Simulation summary

When Mg2CaSe3 (space group Immm) is calculated with DFT (r2SCAN), the isochoric specific heat at 298 K is 0.436 J/(g K). We ran PBEsol+SOC on SnIn2Ni3 (space group P6/mmm) and found that its resistivity rise at 300 K is 0.36 % per K, its resistivity at 77 K is 1.6 μΩ cm, its resistivity of 8nm wire along best of three axes at 300 K is 12 μΩ cm, its current weighted mean free path at 300 K is 14 nm, its Drude lifetime at 300 K is 21 fs and its electronic thermal conductivity by Wiedemann Franz at 300 K is 75 W/(m K). When LiCaGaN2 (space group P21/c) is calculated with DFT (r2SCAN), the rms displacement along one axis at 298 K (Li) is 0.099 Å, the rms displacement along one axis at 298 K (Ca) is 0.074 Å, the rms displacement along one axis at 298 K (Ga) is 0.063 Å and the rms displacement along one axis at 298 K (N) is 0.070 Å. We ran r2SCAN+SOC on hole transport in PtLa2O4 (space group Cmce) (remark: The undoped crystal's own electrons and holes change the coefficient by 10 μV/K or more up to 10¹⁸ per cm³ at 600 K and up to 10²⁰ at 900 K, and the second set's often at heavier doping and lower temperature too. Those values, of which some even have their sign reversed, hang on the gap, and on giving electrons and holes the same relaxation time. r2SCAN usually makes a gap too narrow. HSE06 gives these bands a gap of 1.76 eV) and found that its Seebeck coefficient at 900 K (doping 1e+18 per cm³) is -106 μV/K, its Seebeck coefficient at 900 K (doping 1e+19 per cm³) is 122 μV/K, its Seebeck coefficient at 900 K (doping 1e+20 per cm³) is 431 μV/K and its Seebeck coefficient at 900 K (doping 1e+21 per cm³) is 250 μV/K.